[HSE06] GaAl3BAs5 in R3m, (11-20)-oriented surface, 7.8 Å film: surface energy σ = 0.63 J/m^2
[HSE06] Rh3GeBi2 in Cmc21, (100)-oriented surface, 11.6 Å film (remark: doubtful: it includes the strain energy of another functional's geometry): surface energy σ = 0.83 J/m^2
[optB88-vdW] TaWN in P31m, (10-10)-oriented surface, 13.5 Å film (remark: doubtful: it includes the strain energy of another functional's geometry): surface energy σ = 2.71 J/m^2
[HSE06] CsZnAs in P-6m2, (11-20)-oriented surface, 6.3 Å film: surface energy σ = 0.31 J/m^2
[MEAM (force field)] elemental manganese (Mn) in P63/mmc, (0001)-oriented surface, 5.9 Å film: surface energy σ = 1.34 J/m^2
[HSE06] Pb2CdSnTe4 in P4mm, (110)-oriented surface, 15.8 Å film (remark: doubtful: it includes the strain energy of another functional's geometry): surface energy σ = 0.14 J/m^2
[PET-OMat-S (machine-learned potential)] MnAl2 in Fddd, (010) surface, 5.9 Å film: surface energy σ = 1.87 J/m^2
[MACE-MPA-0 (machine-learned potential)] dinickel silicide (Ni2Si) in P4/nmm, (100)-oriented surface, 11.9 Å film: surface energy σ = 1.84 J/m^2
[MS-PBEl] HT-TiPtGe in Pnma, (010)-oriented surface, 5.8 Å film (remark: doubtful: it includes the strain energy of another functional's geometry): surface energy σ = 2.06 J/m^2
[HSE06] MgYCu2 in Fm-3m, (110) surface, 4.6 Å film (remark: doubtful: it includes the strain energy of another functional's geometry): surface energy σ = 1.07 J/m^2
[LDA] Mn2Te3 in P63/mcm, (10-11)-oriented surface, 4.0 Å film (remark: doubtful: it includes the strain energy of another functional's geometry): surface energy σ = 0.64 J/m^2
[HSE06] Au2GaSn2 in Cmc21, (010)-oriented surface, 6.5 Å film (remark: doubtful: it includes the strain energy of another functional's geometry): surface energy σ = 0.55 J/m^2